First-principles data

Task: estimate the rev-vdW-DF2 result for Br substituting for Se in Sc5Se4 (space group I4/m) (1 in 12).
Answer: DOS near E$_{F}$ (about ±0.4 eV) 0.862 states/eV per atom

Q: What does DFT-PBEsol give for Hf substituting for Zr in tetragonal ZnPtIrZr (space group I-4m2, #119) (substituted fraction x = 1/8)?
A: The DOS near E$_{F}$ (about ±0.4 eV) is 0.309 states/eV per atom.

Q: What does DFT (LDA) give for Ag substituting for Ni (12-fold site) in tetragonal Ni$_{5}$TiSi (space group P4/mmm, #123) (substituted fraction x = 1/20)?
A: The DOS near E$_{F}$ (about ±0.4 eV) is 0.575 states/eV per atom.

Task: estimate the DFT-HSE06 result for a neutral vacancy on the B sublattice in cubic Fe$_{6}$Ta$_{2}$B (space group Fm-3m, #225) (36-atom supercell).
Answer: DOS near E$_{F}$ (about ±0.4 eV) 0.668 states/eV per atom, spin polarization around the Fermi energy -33.88 % and maximum site-projected spin moment 2.348 Bohr magnetons

Q: What does DFT-HSE06 give for Sr2Mg4Sn3Bi (space group P-4m2)?
A: The DOS near E$_{F}$ (about ±0.4 eV) is 0.125 states/eV per atom.

Q: What does DFT-PBEsol give for Hf4Zr4Mo3WIr4 (space group P-43m)?
A: The DOS near E$_{F}$ (about ±0.4 eV) is 0.766 states/eV per atom and the alloy formation enthalpy from the F-43m parent compounds HfZrMoIr and HfZrWIr is 0.214 meV per atom.

Task: estimate the DFT-HSE06 result for Zn substituting for Al in monoclinic AlHf$_{4}$Ge$_{7}$ (space group C2, #5) (substituted fraction x = 1/4).
Answer: DOS near E$_{F}$ (about ±0.4 eV) 0.186 states/eV per atom

Q: What does MGGAC give for Sb substituting for Bi (next to 6 Hf) in trigonal Bi$_{2}$ZrHf$_{3}$P$_{2}$ (space group P3m1, #156) (25% Sb doping)?
A: The DOS near E$_{F}$ (about ±0.4 eV) is 0.289 states/eV per atom.

Task: estimate the DFT-PBEsol result for rhombohedral RhBaF$_{6}$ (space group R-3m, #166).
Answer: DOS near E$_{F}$ (about ±0.4 eV) 0.636 states/eV per atom, spin polarization around the Fermi energy -57.83 % and maximum site-projected spin moment 0.578 Bohr magnetons

Q: What does DFT-HSE06 give for full-Heusler Ga$_{2}$RhLi?
A: The DOS near E$_{F}$ (about ±0.4 eV) is 0.305 states/eV per atom.

Task: estimate the optB88-vdW result for Se substituting for S in triclinic Sc$_{3}$Te$_{2}$S$_{2}$ (space group P-1, #2) (substituted fraction x = 1/10).
Answer: DOS near E$_{F}$ (about ±0.4 eV) 0.351 states/eV per atom

Q: What does DFT-PBEsol give for tetragonal Ti$_{3}$HfC$_{2}$N$_{2}$ (space group P4mm, #99)?
A: The DOS near E$_{F}$ (about ±0.4 eV) is 0.282 states/eV per atom.

Q: What does r²SCAN+rVV10 give for P substituting for Se (site 1 of 3) in Nb2W2S5Se3 (space group P1) (1 in 6)?
A: The DOS near E$_{F}$ (about ±0.4 eV) is 0.496 states/eV per atom.

Task: estimate the HISS result for a neutral As-on-S antisite (site 1 of 2) in La4GeAsS2 (space group P2/m) (32-atom cell).
Answer: DOS near E$_{F}$ (about ±0.4 eV) 0.187 states/eV per atom

Q: What does DFT-r2SCAN give for a neutral vacancy on the Pt sublattice (site 2 of 3) in monoclinic Pt$_{7}$CaSr$_{2}$Si$_{2}$ (space group C2/m, #12) (36-atom supercell)?
A: The DOS near E$_{F}$ (about ±0.4 eV) is 0.350 states/eV per atom.

Task: estimate the DFT (LDA) result for Si substituting for Pt in gamma′-AlPt$_{3}$ (8.33% Si doping).
Answer: DOS near E$_{F}$ (about ±0.4 eV) 0.252 states/eV per atom

Q: What does DFT-PBEsol give for Bi substituting for Sn in hexagonal SnIrNp (space group P-62m, #189) (substituted fraction x = 1/9)?
A: The DOS near E$_{F}$ (about ±0.4 eV) is 2.125 states/eV per atom, the spin polarization around the Fermi energy is 84.09 %, the total spin magnetic moment of the cell is 30.73 Bohr magnetons and the maximum site-projected spin moment is 3.320 Bohr magnetons.

Q: What does DFT-HSE06 give for MgPtNiAl (space group F-43m)?
A: The DOS near E$_{F}$ (about ±0.4 eV) is 0.402 states/eV per atom.

Task: estimate the DFT-PBEsol result for a neutral Ba-on-Sr antisite in tetragonal Ag$_{2}$SrBa$_{2}$ (space group P4/mbm, #127) (30-atom supercell).
Answer: DOS near E$_{F}$ (about ±0.4 eV) 0.778 states/eV per atom

Task: estimate the SOGGA result for Lu substituting for Sc (12-fold site) in orthorhombic RhSc$_{3}$ (space group Pnma, #62) (substituted fraction x = 1/24).
Answer: DOS near E$_{F}$ (about ±0.4 eV) 1.059 states/eV per atom

Task: estimate the HSEsol result for cubic GaTi$_{3}$ (space group Pm-3n, #223).
Answer: DOS near E$_{F}$ (about ±0.4 eV) 0.926 states/eV per atom

Task: estimate the DFT-HSE06 result for a neutral Mo-on-Zn antisite in tetragonal ZnPd$_{6}$Mo (space group P4/mmm, #123) (32-atom supercell).
Answer: DOS near E$_{F}$ (about ±0.4 eV) 0.533 states/eV per atom

Task: estimate the DFT-PBEsol result for Ba substituting for Sr in monoclinic PtMg$_{11}$Sr (space group C2/m, #12) (substituted fraction x = 1/4).
Answer: DOS near E$_{F}$ (about ±0.4 eV) 0.501 states/eV per atom

Task: estimate the DFT-HSE06 result for a neutral vacancy on the La sublattice (13-fold site) in trigonal In$_{3}$La$_{9}$O$_{2}$ (space group P-3m1, #164) (28-atom supercell).
Answer: DOS near E$_{F}$ (about ±0.4 eV) 0.654 states/eV per atom

Task: estimate the r²SCAN+SOC result for a neutral native B interstitial in rhombohedral Zr$_{6}$BI$_{12}$ (space group R-3, #148) (38-atom supercell).
Answer: DOS near E$_{F}$ (about ±0.4 eV) 0.297 states/eV per atom

Q: What does rev-vdW-DF2 give for rhombohedral SrGe$_{2}$P$_{2}$ (space group R-3m, #166)?
A: The DOS near E$_{F}$ (about ±0.4 eV) is 0.072 states/eV per atom.

Q: What does DFT-HSE06 give for Mg substituting for Al in B20 AlPt (25% Mg doping)?
A: The DOS near E$_{F}$ (about ±0.4 eV) is 0.321 states/eV per atom.

Q: What does r²SCAN+SOC give for a neutral vacancy on the Cu sublattice (8-fold site) in tetragonal Zn$_{4}$Cu$_{3}$La$_{2}$Mg (space group P-4m2, #115) (30-atom supercell) (remark: doubtful: the cells may differ in a second way, such as a distortion that only some of them made, so their differences needn't come from the stated change)?
A: The DOS near E$_{F}$ (about ±0.4 eV) is 0.665 states/eV per atom.

Task: estimate the SOGGA11 result for Cd substituting for Au in purple plague (Al$_{2}$Au) (space group Fm-3m, #225) (substituted fraction x = 1/8).
Answer: DOS near E$_{F}$ (about ±0.4 eV) 0.281 states/eV per atom

Q: What does DFT-PBEsol give for a neutral native C interstitial in tetragonal Sc$_{5}$CSe$_{4}$ (space group I4/m, #87) (30-atom supercell)?
A: The DOS near E$_{F}$ (about ±0.4 eV) is 0.408 states/eV per atom.

Task: estimate the DFT-HSE06 result for Ta substituting for Nb (6-fold site) in Nb2V2C3 (space group R3m) (1 in 8).
Answer: DOS near E$_{F}$ (about ±0.4 eV) 0.367 states/eV per atom

Task: estimate the DFT-PBEsol result for In substituting for Al in hexagonal AlAu (space group P-6m2, #187) (5.56% In doping).
Answer: DOS near E$_{F}$ (about ±0.4 eV) 0.299 states/eV per atom